Calculated properties

amorphous indium gallium oxide with an atomic In:Ga ratio of 1:1, O atom (bonded to 4 In at 2.19 to 2.38 Å), sample 3, generated by quenching, no defect introduced by r2SCAN with semicore states (remark: such values missed their lab check; a learned potential made the glass) -> nuclear quadrupole coupling constant C_Q of ¹⁷O -1.43 MHz
gaseous Ta(OH)3, name: trihydroxotantalum by ωB97M-V//ωB97X-D3(BJ) -> Ta(5d) character of the hole left by vertical ionisation 58 %, Ta(6s) character of the hole left by vertical ionisation 40 %, RMS radius of the orbital vacated by vertical ionization 1.6 Å